DFT results

formula  case  method  remark  weakening of adsorption relative to the clean surface (positive if weaker) [eV]
SiH₃Cl adsorbed on Si-terminated Mo₃Si(110) precovered with 7.4 Br per nm²  periodic surface cell of 1.35 square nanometres  RPBE//rev-vdW-DF2  the same calculation in rev-vdW-DF2 missed its lab check on clean surfaces; it binds differently on the clean surface  1.02
Si2H6 adsorbed on Ni-terminated δ-Ni2Si(100) (axes b < a < c) precovered with 13.4 Si per nm²  1.05 nm² cell  rev-vdW-DF2  this method missed its lab check on clean surfaces; it may split as it lands; it binds differently on the clean surface  2.55
Al(CH₃)₂Cl adsorbed on Al-terminated Al₃Ti(110) precovered with 10.0 Cl per nm²  periodic surface cell of 1.4 square nanometres  optB88-vdW//rev-vdW-DF2  the same calculation in rev-vdW-DF2 missed its lab check on clean surfaces; the surface itself rearranges; the layer rearranges into a lower form than its reference; an adsorbed state may be short-lived; an adsorbate has partly split; may include a further rebuilding of the surface  3.51
AlCl3 adsorbed on Al/Co-terminated CoAl(110) precovered with 6.6 Cl per nm²  0.91 nm² cell  r2SCAN+rVV10//rev-vdW-DF2  the same calculation in rev-vdW-DF2 missed its lab check on clean surfaces; the energy of spin polarization is rev-vdW-DF2's; the layer rearranges into a higher form than its reference, and a lower one may exist; an adsorbed state may be short-lived; it may split as it lands; the slab's lower magnetic state isn't used  1.08
MoO2(acac)2 adsorbed on Mo(110) precovered with 9.1 CO per nm²  1.75 nm² cell, acac: acetylacetonate  r2SCAN+rVV10//rev-vdW-DF2  the same calculation in rev-vdW-DF2 missed its lab check on clean surfaces; an adsorbed state may be short-lived  2.28
SiH₄ adsorbed on Si-terminated NbSi₂(10-12) precovered with 5.2 I per nm²  periodic surface cell of 1.53 square nanometres  optB88-vdW//rev-vdW-DF2  the same calculation in rev-vdW-DF2 missed its lab check on clean surfaces; the layer rearranges into a higher form than its reference, and a lower one may exist; an adsorbed state may be short-lived  0.40
Ni(iPr-amd)2 adsorbed on Ni/Si-terminated NiSi(111) precovered with 3.9 CH3 per nm²  1.54 nm² cell, iPr-amd: N,N'-diisopropylacetamidinate  optB88-vdW//rev-vdW-DF2  the same calculation in rev-vdW-DF2 missed its lab check on clean surfaces; an adsorbed state may be short-lived; it binds differently on the clean surface  2.28
OH on the Ir(211) surface at a hexafluoroacetylacetonate precoverage of 1.6 nm⁻²  1.82 nm² cell, hfac: hexafluoroacetylacetonate  optB88-vdW//rev-vdW-DF2  the same calculation in rev-vdW-DF2 missed its lab check on clean surfaces; the clean surface's cell may differ in width  0.02
Al(CH₃)₃ on Ru(0001) with 11.8 preadsorbed F atoms per nm²  periodic surface cell of 1.02 square nanometres  RPBE//rev-vdW-DF2  the same calculation in rev-vdW-DF2 missed its lab check on clean surfaces; it may split as it lands; an adsorbed state may be short-lived; it binds differently on the clean surface  0.68
SiH₂I adsorbed on Si-terminated IrSi(011) (axes b < a < c) carrying 7.6 preadsorbed Si per nm²  periodic surface cell of 1.57 square nanometres  rev-vdW-DF2  this method missed its lab check on clean surfaces; an adsorbed state may be short-lived  1.00
SiH3N(CH3)2 adsorbed on Si-terminated MnP-type RhSi(011) (axes b < a < c) precovered with 10.1 F per nm²  1.58 nm² cell  RPBE//rev-vdW-DF2  the same calculation in rev-vdW-DF2 missed its lab check on clean surfaces; the surface itself rearranges; the layer rearranges into a lower form than its reference; it may split as it lands; an adsorbed state may be short-lived; the layer has a lower arrangement that the search missed; may include a further rebuilding of the surface; it binds differently on the clean surface  0.63
Mo(CO)₆* on N(CH₃)₂-precovered Si-terminated t-MoSi₂(112) (3.6 N(CH₃)₂ per nm²)  periodic surface cell of 1.65 square nanometres  optB88-vdW//rev-vdW-DF2  the same calculation in rev-vdW-DF2 missed its lab check on clean surfaces; an adsorbed state may be short-lived; it binds differently on the clean surface  0.04
CH₂CH₂OH adsorbed on Rh(111) precovered with 2.5 Me-amd per nm²  1.57 nm² cell, Me-amd: N,N'-dimethylacetamidinate  rev-vdW-DF2  this method missed its lab check on clean surfaces; the clean surface's cell may differ in width  0.13
Al(CH₃)₃ on Al-terminated θ-CuAl₂(001) with 6.8 preadsorbed I atoms per nm²  periodic surface cell of 1.46 square nanometres  r2SCAN+rVV10//rev-vdW-DF2  the same calculation in rev-vdW-DF2 missed its lab check on clean surfaces; the surface itself rearranges; it binds differently on the clean surface  0.59
CoCp(CO)2 adsorbed on Si-terminated CoSi2(111) precovered with 6.1 I per nm²  periodic surface cell of 1.49 square nanometres  rev-vdW-DF2  this method missed its lab check on clean surfaces; the search may have missed a lower arrangement of the layer; it binds differently on the clean surface  0.80
SiHCl₃ adsorbed on (100)-oriented, Co/Si-terminated CoSi after predeposition of 20.5 Co atoms per nm²  periodic surface cell of 1.17 square nanometres  RPBE//rev-vdW-DF2  the same calculation in rev-vdW-DF2 missed its lab check on clean surfaces; it may split as it lands; a pose with a barely broken bond is lower; an adsorbed state may be short-lived; it binds differently on the clean surface  0.34
TiBr4 adsorbed on Al-terminated γ-TiAl(110) precovered with 6.6 C2H5 per nm²  periodic surface cell of 1.37 square nanometres  optB88-vdW//rev-vdW-DF2  the same calculation in rev-vdW-DF2 missed its lab check on clean surfaces; the surface itself rearranges; the program warned about an electronic state; may include a further rebuilding of the surface; it binds differently on the clean surface  1.63
AlH(CH₃) adsorbed on (111)-oriented, Al/Sc-terminated Al₃Sc after prior adsorption of 5.2 I atoms per nm²  periodic surface cell of 1.16 square nanometres  optB88-vdW//rev-vdW-DF2  the same calculation in rev-vdW-DF2 missed its lab check on clean surfaces; an adsorbed state may be short-lived  0.30
Al(CH₃)₃/RhAl(110) adsorption system (Al/Rh-terminated, 7.9 CH₃/nm² preadsorbed)  periodic surface cell of 1.01 square nanometres  r2SCAN+rVV10//rev-vdW-DF2  the same calculation in rev-vdW-DF2 missed its lab check on clean surfaces; an adsorbed state may be short-lived; it binds differently on the clean surface  1.04
SiH₄ adsorbed on Si-terminated NiSi₂(111) precovered with 15.6 Ni per nm²  periodic surface cell of 1.15 square nanometres  rev-vdW-DF2  this method missed its lab check on clean surfaces; it binds differently on the clean surface  -1.38
PtF6 adsorbed on Si-terminated PtSi(011) (axes b < a < c) precovered with 5.7 Cl per nm²  1.58 nm² cell  RPBE//rev-vdW-DF2  the same calculation in rev-vdW-DF2 missed its lab check on clean surfaces; the surface itself rearranges; the layer rearranges into a higher form than its reference, and a lower one may exist; an adsorbed state may be short-lived; it may split as it lands  2.78
TaF5 adsorbed on Si-terminated TaSi2(10-12) precovered with 7.9 Cl per nm²  1.53 nm² cell  RPBE//rev-vdW-DF2  the same calculation in rev-vdW-DF2 missed its lab check on clean surfaces; the surface itself rearranges; the layer rearranges into a lower form than its reference; may include a further rebuilding of the surface; it binds differently on the clean surface  0.23